Q: What does PBEsol give for CdMgS4Zn2 (R3m)?
A: The harmonic mean of the directional hole effective masses is 0.502 m0, the polycrystalline shear modulus in the Voigt-Reuss-Hill approximation is 23.48 GPa, the Young's modulus E in the Hill approximation is 63.06 GPa, the second-order elastic constant C11 is 99.57 GPa and the second-order elastic constant C12 is 51.50 GPa.

Task: estimate the r²SCAN result for Cl4CsTlZn (I4mm).
Answer: electron effective mass m* 0.83 m0

Q: What does HSE12s give for S3Sn2 (C2/m)?
A: The DOS near EF (about ±0.4 eV) is 0.258 states/eV per atom.

Task: estimate the PET-OMAD-S (machine-learned potential) result for AgInSnTa (Pmmm).
Answer: B0 113 GPa